We ran MACE-MPA-0 (machine-learned potential) on a (110) slab of chromium(III) tantalate (space group I41md) (thickness t = 4.7 Å) and found that its surface energy γ is 1.20 J/m².
When the I_Te defect in Sn4S5Te2Se (space group Cm) (16.7% I doping) is calculated with GGA-PBE, the density of states within about 0.4 eV of the Fermi energy is 0.177 states/eV per atom.
When a (100) slab of BaAgNiP2 (space group I-4m2) (thickness t = 6.2 Å) is calculated with MACE-MPA-0 (machine-learned potential), the surface energy γ is 0.44 J/m².
We ran GGA-PBEsol on a (111) film of IrSi2 (about 10 Å thick, with Al for the outermost Si) and found that its calculated energy band gap is 0.00 eV.
We ran r²SCAN on the Pd_Ni defect (site 4 of 4) in PtNi7 (space group C2/m) (3.57% Pd doping) and found that its density of states within about 0.4 eV of the Fermi energy is 1.095 states/eV per atom, its spin polarization near the Fermi level is -72.17 %, its total magnetization of the cell is 21.88 μ_B and its maximum spin magnetic moment on a single atom is 0.889 μ_B.
We ran PBE+D3(BJ) on Sc substituting for Mo (site 2 of 2) in NbWMo2S8 (space group P3m1) (1 in 6) and found that its density of states within about 0.4 eV of the Fermi energy is 0.320 states/eV per atom.
When a two-dimensional crystal of BiSb3Te6 (space group Cm) (1L) is calculated with SevenNet-l3i5+D3(BJ) (machine-learned potential), the energy of cleavage is 0.45 J/m².
When the (11-20) surface of HgCdSeTe (space group R3m) (4.6 Å film) is calculated with GGA-PBE, the calculated energy band gap is 1.58 eV.
We ran SevenNet-l3i5 (machine-learned potential) on Hf5Al2C3 (space group R-3m) and found that its C44 is 73.29 GPa.
When a film, in (001) orientation, of gadolinium monoantimonide (approximately 9 Å thick, with Lu on the outermost Gd sites) is calculated with GGA-PBEsol, the work function φ is 4.23 eV.
When the As_C defect in Si2CGe (space group P3m1) (site fraction 1/9) is calculated with MACE-MPA-0 (machine-learned potential), the substitutional energy is -0.16 eV.
When TiGeO4 (space group Cmmm) is calculated with HSE06, the calculated energy band gap is 2.86 eV.